DFT results

clean (100)-oriented tungsten surface, one impact of a neutral 15 eV He atom, incident along the normal, on a line that passes 1.63 Å from W at the top and 1.06 Å from W 1.5 Å below the top, slab at 0 K, at the moment of the greatest force on the projectile by r2SCAN+rVV10 on r2SCAN geometries (remark: not checked against measurements; one trajectory, not a mean) -> potential energy (relative to the slab at rest and the projectile far away) 12.96 eV
Si(100)-(2×1), with one H on each dimer atom, one impact of a neutral 25 eV Ar atom, incident along the normal, on a line that passes 0.35 Å from H 1.4 Å above the top and 0.28 Å from Si at the top, slab at 0 K, at the moment of the greatest force on the projectile by PBEsol on r2SCAN geometries (remark: not checked against measurements; one trajectory, not a mean) -> potential energy (relative to the slab at rest and the projectile far away) 9.95 eV
clean (111)-oriented platinum surface, one impact of a neutral 6.8 eV Xe atom, polar angle of incidence 45°, impact parameters of 1.34 Å and 1.03 Å with respect to two first-layer Pt atoms, surface temperature 0 K, evaluated when the force on the projectile peaks by r2SCAN meta-GGA (remark: not checked against measurements; one trajectory, not a mean) -> potential energy (relative to the slab at rest and the projectile far away) 2.97 eV
graphite(0001), one impact of a neutral 14 eV Ar atom, incident at 45° from the normal, on a line that passes 1.90 Å from C at the top and 0.92 Å from C at the top, slab at 0 K, at the moment of the greatest force on the projectile by RPBE on r2SCAN geometries (remark: not checked against measurements; one trajectory, not a mean) -> potential energy (relative to the slab at rest and the projectile far away) 4.97 eV
clean m-HfO₂(1̄11), one impact of a neutral 50 eV Ar atom, incident along the normal, on a line that passes 0.83 Å from O 1.0 Å below the top and 1.46 Å from Hf 1.5 Å below the top, slab at 0 K, at the moment of the greatest force on the projectile by PBEsol on r2SCAN geometries (remark: not checked against measurements; one trajectory, not a mean) -> potential energy (relative to the slab at rest and the projectile far away) 21.42 eV